Calculated properties

We ran r²SCAN on Mg6Cu2In (Immm) and found that its bare plasma frequency ωpl is 4.77 eV, its rms electron group velocity at EF is 7.60 ×10⁵ m/s, its bulk resistivity × electron mean free path is 17.5 ×10⁻¹⁶ Ω m², its lowest plasma frequency ωp is 4.57 eV, its max. plasma freq. is 4.97 eV and its ρ0λ along the best axis is 15.9 ×10⁻¹⁶ Ω m².
When the bismuth nickel uranium oxide Bi2NiUO8 (Cmmm) is calculated with r²SCAN+U, the bandgap calculated with spin–orbit coupling (SOC) is 0.00 eV.
We ran r²SCAN on Sr3Pt4Zn4 intermetallic (Immm) and found that its CIE L* is 77, its CIELAB a* (+ red, − green) is 1, its CIE b* is 4 and its CIE 1976 a,b chroma is 4.
We ran r²SCAN on Ti2MoAl3 intermetallic (Cmmm) and found that its Re εr at 633 nm wavelength is 0.08 and its absorptive part ε2 of the complex permittivity for 633 nm light is 21.
We ran r²SCAN on the yttrium bismuth tin oxide YBiSn2O7 (Imma) and found that its shear modulus G is 90.6 GPa, its elastic modulus is 233 GPa, its negative ratio of transverse to axial strain is 0.29, its ρ_calc is 7.41 g/cm3, its bulk modulus of elasticity is 181 GPa and its universal anisotropic index is 0.01.
We ran r²SCAN+rVV10 on La8Ge3Sb3 (C2) and found that its avg. Bader charge (La) is 1.35 e, its avg. Bader charge (Ge) is -1.89 e and its avg. Bader charge (Sb) is -1.70 e.
We ran r²SCAN on Na4CmO4 (C2/m) and found that its calculated VBM–CBM gap is 0.6 eV.
We ran r²SCAN+U shifted to the HSE06 gap on Mo2O13P3 (P-1) and found that its principal refractive index at 589 nm (57° from b) is 1.81, its principal refractive index at 589 nm (33° from b) is 1.83 and its real part of the refractive index at 589 nm with the electric field 18° off the a axis is 1.99.
When AuTe2F (Cm) is calculated with HSE, the bandgap calculated with spin–orbit coupling (SOC) is 0.00 eV.
When La4YAg5 intermetallic (P4/mmm) is calculated with r²SCAN, the absorption cross section per unit volume of a small sphere in water from 400 to 700 nm is 28 μm²/μm³ and the absorption cross section per unit volume of a small sphere in water from 700 to 1350 nm is 7.6 μm²/μm³.
When the yttrium osmium phosphide YOs4P12 (Im-3) is calculated with r²SCAN, the number of 4d electrons per yttrium atom in filled states is 1.9, the occupied Y 4d band centre relative to EF is -3.79 eV, the number of 5d electrons per osmium atom in filled states is 7.2, the occupied Os 5d band centre relative to EF is -2.48 eV, the number of 3p electrons per phosphorus atom in filled states is 3.4 and the occupied P 3p band centre relative to EF is -3.96 eV.
When the copper indium silicide Cu5InSi (P4/mmm) is calculated with r²SCAN, the ρλ along the worst axis is 10.2 ×10⁻¹⁶ Ω m².
We ran r²SCAN on double perovskite IrCuLa2O6 (P-1) and found that its second-order elastic constant C44 is 69.4 GPa, its second-order elastic constant C55 is 51.7 GPa, its second-order elastic constant C66 is 12.6 GPa, its second-order elastic constant C14 is -3.0 GPa, its second-order elastic constant C15 is -10.1 GPa and its second-order elastic constant C16 is 8.1 GPa.
We ran r²SCAN on the magnesium iridium germanide MgIr2Ge (Cmcm) and found that its number of 5d electrons per iridium atom in filled states is 8.2, its occupied Ir 5d band centre relative to EF is -3.03 eV, its number of 4s electrons per germanium atom in filled states is 1.5, its occupied Ge 4s band centre relative to EF is -9.80 eV, its number of 4p electrons per germanium atom in filled states is 2.9 and its occupied Ge 4p band centre relative to EF is -5.06 eV.
We ran r²SCAN+rVV10 on lucabindiite (KAs4O6Cl) and found that its electron density-of-states effective mass is 1.9 m_0, its 300 K effective density of conduction-band states NC is 6.7e+19 per cm³, its energy distance from the lowest conduction band to the next is 1.14 eV, its valence-band hole effective mass is 1.6 m_0, its valence-band density-of-states effective mass is 5.7 m_0 and its hole effective density of states (Nv) at 300 K is 3.4e+20 per cm³.
We ran HSE on the lithium cobalt iodide Li2CoI4 (I-42m) and found that its calculated VBM–CBM gap is 3.4 eV.
We ran r²SCAN on SrAgSn intermetallic (Imm2) and found that its absorption cross section per unit volume of a small sphere in water from 400 to 700 nm is 14 μm²/μm³ and its absorption cross section per unit volume of a small sphere in water from 700 to 1350 nm is 2.8 μm²/μm³.
When the francium potassium silver antimonide FrK2Ag3Sb2 (R-3m) is calculated with r²SCAN+rVV10, the volume per atom is 32 Å³ per atom.
We ran r²SCAN+rVV10 shifted to the HSE06 gap on TeSeI2 (Cm) and found that its real part of the refractive index at 589 nm with the electric field 55° off the a axis is 3.40, its index of refraction along b at a wavelength of 589 nm is 4.35 and its principal index of refraction at λ = 589 nm with vibration direction 33° from c is 5.40.
We ran r²SCAN+rVV10 on Rb3Na2TlBi2 (P3m1) and found that its calculated VBM–CBM gap is 0.7 eV.
We ran r²SCAN on PtZn2Al6 intermetallic (Immm) and found that its minimum Pt–Al interatomic distance is 2.53 Å and its minimum Zn–Al interatomic distance is 2.56 Å.
We ran HSE on C16H16N2O4Se (C2/c) and found that its calculated smallest valence-to-conduction band separation at the same k-point is 2.76 eV and its bandgap calculated with spin–orbit coupling (SOC) is 2.76 eV.
When LaYGa6 intermetallic (P-6m2) is calculated with r²SCAN, the bare plasma frequency ωpl is 4.03 eV, the rms electron group velocity at EF is 6.83 ×10⁵ m/s, the bulk resistivity × electron mean free path is 22.1 ×10⁻¹⁶ Ω m², the lowest plasma frequency ωp is 3.07 eV, the max. plasma freq. is 5.47 eV and the ρ0λ along the best axis is 12.4 ×10⁻¹⁶ Ω m².
We ran r²SCAN on Am3SbO3 (C2/m) and found that its 6d-projected local density of states at the Fermi level per eV per americium atom is 0.10, its 5f-projected local density of states at the Fermi level per eV per americium atom is 1.10, its 5s-projected local density of states at the Fermi level per eV per antimony atom is 0.035, its 5p-projected local density of states at the Fermi level per eV per antimony atom is 0.47 and its 2p-projected local density of states at the Fermi level per eV per oxygen atom is 0.11.
When Mg3Zr12Zn (P4/mmm) is calculated with r²SCAN, the imaginary part of the dielectric constant due to interband transitions at 3 eV is 18 and the imaginary part of the dielectric constant due to interband transitions at 5 eV is 5.6.
We ran r²SCAN on the zirconium manganese silicide Zr2Mn3Si (P6_3/mmc) and found that its calculated VBM–CBM gap is 0.0 eV.
We ran r²SCAN on the hafnium cobalt boride Hf2Co5B4 (Fmmm) and found that its calculated VBM–CBM gap is 0.0 eV.
We ran r²SCAN on the scandium copper silicide ScCuSi (P-62m) and found that its ρλ along the worst axis is 61.7 ×10⁻¹⁶ Ω m².
We ran r²SCAN on copper(II) tantalate (C2/m) and found that its electron density-of-states effective mass is 5.7 m_0, its 300 K effective density of conduction-band states NC is 3.4e+20 per cm³, its energy offset of the next same-spin conduction band is 2.70 eV, its valence-band hole effective mass is 13 m_0, its valence-band density-of-states effective mass is 14 m_0 and its hole effective density of states (Nv) at 300 K is 1.3e+21 per cm³.
We ran r²SCAN on SrMg6Sn2 (P4/mmm) and found that its bare plasma frequency ωpl is 4.67 eV, its rms electron group velocity at EF is 8.75 ×10⁵ m/s, its bulk resistivity × electron mean free path is 20.5 ×10⁻¹⁶ Ω m², its lowest plasma frequency ωp is 4.54 eV, its max. plasma freq. is 4.92 eV and its ρ0λ along the best axis is 19.6 ×10⁻¹⁶ Ω m².
When LaMg3Ni2 intermetallic (C2/m) is calculated with r²SCAN, the E_f is -0.1 eV atom⁻¹.
We ran r²SCAN+rVV10 on the lithium yttrium neptunium sulfide LiYNpS4 (Imma) and found that its average Bader volume of Li is 4.2 Å³, its average Bader volume of Y is 14.3 Å³, its average Bader volume of Np is 19.0 Å³ and its average Bader volume of S is 34.0 Å³.